Task: estimate the rVV10 result for Cr2Se2ClI (space group Pmm2, no. 25) (remark: without LO-TO splitting).
Answer: highest Γ-point phonon frequency 293 cm-1

Task: estimate the DFT-PBEsol result for Sc2Au2Zn3 (space group C2/m, no. 12) (remark: without LO-TO splitting).
Answer: highest Γ-point phonon frequency 228 cm-1

Q: What does PET-OMat-S (machine-learned potential) give for MgMnBi2S4Br2 (space group C2/m, no. 12) (remark: not the ground state; without LO-TO splitting)?
A: The highest Γ-point phonon frequency is 299 cm-1.

Task: estimate the DFT-PBEsol result for Pt4CuSn (space group C2/m) (remark: without LO-TO splitting).
Answer: highest Γ-point phonon frequency 212 cm-1

Q: What does MACE-MPA-0 (machine-learned potential) give for MgCoB (space group P4/nmm) (remark: without LO-TO splitting)?
A: The highest Γ-point phonon frequency is 455 cm-1.

Q: What does PET-OMAD-S (machine-learned potential) give for Ag3Cu (space group P-6m2) (remark: without LO-TO splitting)?
A: The highest Γ-point phonon frequency is 208 cm-1.

Task: estimate the SevenNet-l3i5 (machine-learned potential) result for Sc5BiTe4 (space group Immm, no. 71) (remark: without LO-TO splitting).
Answer: highest Γ-point phonon frequency 185 cm-1

Task: estimate the EAM (force field) result for AuAgCu2 (space group Pmmm, no. 47) (remark: without LO-TO splitting).
Answer: highest Γ-point phonon frequency 203 cm-1

Task: estimate the SevenNet-l3i5+D3(BJ) (machine-learned potential) result for Na2Li2HfO4 (space group C2/m, no. 12) (remark: without LO-TO splitting).
Answer: highest Γ-point phonon frequency 635 cm-1

Q: What does MACE-MPA-0 (machine-learned potential) give for Hf2ZrRhAu2Al3 (space group Amm2) (remark: without LO-TO splitting)?
A: The highest Γ-point phonon frequency is 317 cm-1.

Task: estimate the PET-OMAD-S (machine-learned potential) result for SrMg2Ag (space group Cmcm) (remark: without LO-TO splitting).
Answer: highest Γ-point phonon frequency 222 cm-1

Q: What does DFT-PBEsol give for Ca5RhPd4 (space group P4/mmm, no. 123) (remark: without LO-TO splitting)?
A: The highest Γ-point phonon frequency is 262 cm-1.

Q: What does PET-MAD-S 1.6 (machine-learned potential) give for SrIrSi (space group P213, no. 198) (remark: without LO-TO splitting)?
A: The highest Γ-point phonon frequency is 416 cm-1.

Task: estimate the DFT-PBEsol result for Sr2Pd4P3 (space group I-4m2, no. 119) (remark: without LO-TO splitting).
Answer: highest Γ-point phonon frequency 357 cm-1

Task: estimate the DFT-PBEsol result for Ba2CdBi2 (space group Cmc21, no. 36) (remark: without LO-TO splitting).
Answer: highest Γ-point phonon frequency 119 cm-1

Task: estimate the EAM (force field) result for Mo3Ag (space group Cmmm, no. 65) (remark: without LO-TO splitting).
Answer: highest Γ-point phonon frequency 268 cm-1